Calculated properties

compound; symmetry; case; theory; result
L12 MnNi3; -; Sn incorporated on the Mn sublattice, 25% Sn; AM05; "D(E) averaged from about 0.4 eV below to about 0.4 eV above E_F 1.112 states/eV per atom; DOS spin polarization near E_F 1.08 %; total spin magnetic moment of the cell 14.78 μB; maximum local spin moment 3.227 μB"
Mg15Y; P-6m2; Cd substituting for Mg (site 1 of 5), 1 in 45; PBEsol; D(E) averaged from about 0.4 eV below to about 0.4 eV above E_F 0.478 states/eV per atom